one-shot HSE06 on r2SCAN+rVV10 orbitals and geometries predicts that a free-standing (111) slab of polar orthorhombic (Pca21) Hf0.5Zr0.5O2 with 5 cation layers (polar c axis, alternating Hf/Zr planes, 4 × (O → NH) per 45 Å² surface cell on each side) (remark: not checked against measurements; includes the effect of the field from its faces' net charge) has an excess energy normalised to surface area, averaged over both sides, taking the crystal and free NH3 and H2O at 0 K as zero of 2.844 J/m², an energy measured from bulk monoclinic (P21/c) and reservoirs of free NH3 and H2O at 0 K of 871.8 meV per cation and a ΔE_rxn of the bare slab with NH3, evolving H2O, per O exchanged for NH (negative if exothermic) of 1.097 eV.

LDA on r2SCAN+rVV10 geometries gives a free-standing (001) film of 6 cation layers cut from polar orthorhombic (Pca21) HfO2 (polar axis c, with 4 H2O taken up on each face per 26 Å² cell, faces named by its polarization as cut) (remark: not checked against measurements; the film left that phase as it relaxed, and what it became depends on the search) a slab energy in excess of the bulk crystal and free H2O at 0 K, divided by the total area of both surfaces of -1.810 J/m² and an energy above the monoclinic bulk (space group P21/c), with H2O referenced to the free molecule at 0 K of -444.6 meV per cation.

r2SCAN on r2SCAN+rVV10 geometries predicts that a free-standing (011) slab of nonpolar orthorhombic (Pbcn) ZrO2 with 8 cation layers (clean slab, indexed to a 5.0 × 5.6 × 5.2 Å bulk cell) (remark: not checked against measurements; the Pbcn crystal isn't quite a minimum; the film left that phase as it relaxed, and what it became depends on the search) has a slab energy in excess of the bulk crystal divided by the total area of both surfaces of 1.614 J/m², a ΔE vs. bulk monoclinic (P21/c) of 609.9 meV per cation and an absolute vacuum-level difference between the two surfaces of 0.01 eV.